Within PET-OMat-S+D3(BJ) (machine-learned potential), Mg2SnSiN4 (I-4) is found to have a lowest zone-center optical phonon frequency (negative if imaginary) of 222.5 cm-1.
IrScSi3 (No. 107) was studied in MACE-MPA-0 (machine-learned potential), where its lowest zone-center optical phonon frequency (negative if imaginary) equals 91.35 cm-1.
Within PBEsol, ordered Ga0.75Al0.25As0.75Sb0.25 (No. 8) is found to have a lowest zone-center optical phonon frequency (negative if imaginary) of 50.48 cm-1.
Within PET-OMat-S (machine-learned potential), ordered In0.6Ga0.4 (No. 139) is found to have a lowest zone-center optical phonon frequency (negative if imaginary) of 33.33 cm-1.
Ge2BiSbTe5 (Cm) was studied in PBEsol, where its lowest zone-center optical phonon frequency (negative if imaginary) equals -45.02 cm-1.
Within PBE, ordered Hf0.5Zr0.5N (No. 187) is found to have a lowest zone-center optical phonon frequency (negative if imaginary) of 147.4 cm-1.
Within SevenNet-l3i5 (machine-learned potential), Ta2BP (R-3m) is found to have a lowest zone-center optical phonon frequency (negative if imaginary) of 114.5 cm-1.
Al2CS (No. 156) was studied in MACE-MPA-0+D3(BJ) (machine-learned potential), where its lowest zone-center optical phonon frequency (negative if imaginary) equals 151.7 cm-1.
PdAuSn8 (C222) was studied in SevenNet-0 (machine-learned potential), where its lowest zone-center optical phonon frequency (negative if imaginary) equals 18.83 cm-1.
Within SevenNet-l3i5 (machine-learned potential), MoTaN2 (No. 164) is found to have a lowest zone-center optical phonon frequency (negative if imaginary) of 39.77 cm-1.
YNbO4 (yttrium niobate) (No. 13) was studied in PBEsol, where its lowest zone-center optical phonon frequency (negative if imaginary) equals 143.3 cm-1.
Within PBEsol, ordered Mg0.5Cd0.25Zn0.25O (No. 156) is found to have a lowest zone-center optical phonon frequency (negative if imaginary) of 54.04 cm-1.
ordered ZnS0.4Se0.4Te0.2 (No. 119) was studied in PBE, where its lowest zone-center optical phonon frequency (negative if imaginary) equals 35.29 cm-1.
Within PET-OMat-S (machine-learned potential), SnCuMn2 (No. 40) is found to have a lowest zone-center optical phonon frequency (negative if imaginary) of 89.02 cm-1.
Within MACE-MPA-0 (machine-learned potential), CoCu2 (Fm-3m) is found to have a lowest zone-center optical phonon frequency (negative if imaginary) of 152.2 cm-1.
Al3AgTaTi (No. 38) was studied in PET-MAD-S 1.6 (machine-learned potential), where its lowest zone-center optical phonon frequency (negative if imaginary) equals 118.8 cm-1.
Within PET-OMat-S (machine-learned potential), RuNiSi2 (P4/mmm) is found to have a lowest zone-center optical phonon frequency (negative if imaginary) of 108.3 cm-1.
Within PBEsol, NiCoB (No. 69) is found to have a lowest zone-center optical phonon frequency (negative if imaginary) of 147.1 cm-1.
SnPb2Se2Te (No. 44) was studied in PET-OMat-S (machine-learned potential), where its lowest zone-center optical phonon frequency (negative if imaginary) equals -66.43 cm-1.
Within MEAM (force field), Ni5Pt (No. 12) is found to have a lowest zone-center optical phonon frequency (negative if imaginary) of 99.59 cm-1.
Within PET-OMAD-S (machine-learned potential), SnCuAg2 (No. 11) is found to have a lowest zone-center optical phonon frequency (negative if imaginary) of 67.83 cm-1.
Within PBE, Nb2W3 (Fmmm) is found to have a lowest zone-center optical phonon frequency (negative if imaginary) of 66.30 cm-1.
Within SevenNet-0 (machine-learned potential), ordered Si1.5Sn0.5C (No. 156) is found to have a lowest zone-center optical phonon frequency (negative if imaginary) of 77.39 cm-1.
CrMoC2 (No. 164) was studied in SevenNet-0 (machine-learned potential), where its lowest zone-center optical phonon frequency (negative if imaginary) equals 79.74 cm-1.
CdPbI4 (No. 10) was studied in PBE+D3(BJ), where its lowest zone-center optical phonon frequency (negative if imaginary) equals 33.29 cm-1.
NbHfCN (No. 123) was studied in PET-OMat-S (machine-learned potential), where its lowest zone-center optical phonon frequency (negative if imaginary) equals 158.4 cm-1.
GaFeMnAs (No. 4) was studied in SevenNet-0 (machine-learned potential), where its lowest zone-center optical phonon frequency (negative if imaginary) equals 82.81 cm-1.
Pt3Te2 (No. 139) was studied in PBE+D3(BJ), where its lowest zone-center optical phonon frequency (negative if imaginary) equals 26.33 cm-1.
Within MACE-MPA-0 (machine-learned potential), VNb2ScB4 (No. 38) is found to have a lowest zone-center optical phonon frequency (negative if imaginary) of 178.6 cm-1.
Within PET-OMat-S (machine-learned potential), Al7Ni (No. 187) is found to have a lowest zone-center optical phonon frequency (negative if imaginary) of 21.28 cm-1.
Within PBE, NiPd (No. 187) is found to have a lowest zone-center optical phonon frequency (negative if imaginary) of 115.2 cm-1.
Cs2NF (No. 44) was studied in PET-MAD-S 1.6 (machine-learned potential), where its lowest zone-center optical phonon frequency (negative if imaginary) equals -178.8 cm-1.